Simulation summary

Formula & System & Functional & Remark & ¹⁷O quadrupole coupling C_Q (eQV_zz/h) [MHz] \\
\hline
amorphous InGaZnO$_{4}$ & O atom (bonded to 2 In and 1 Ga at 1.89 to 2.10 Å), defect-free, melt-quenched sample 3 & HSE06 on r2SCAN geometries & such values missed their lab check; a learned potential made the glass & 5.97 \\